gaseous AlMe(PH3), name: methyl(phosphine)aluminium by ωB97M-V//ωB97X-D3(BJ) (remark: not checked against measurements; more diffuse functions might bind the anion more; the ion is at best metastable) → AEA -0.10 eV, anion vertical detachment energy 0.17 eV